{"formula": "MnFe2MgN", "sg": "P4/mmm", "case": "+1% biaxial strain in the (001) plane", "xc": "PBEsol+DMFT", "calculated band gap [eV]": 0.0}
{"formula": "C6H8Cl2N2Pd", "sg": "P2/c", "case": "-1% isotropic strain within the (010) plane", "xc": "B3LYP", "calculated band gap [eV]": 3.2}
{"formula": "AgCrI6Rb2", "sg": "P-3m1", "xc": "mBJ", "calculated band gap [eV]": 1.7}
{"formula": "Ba2HfSSeTe2", "sg": "Immm", "xc": "GLLB-SC", "calculated band gap [eV]": 0.9}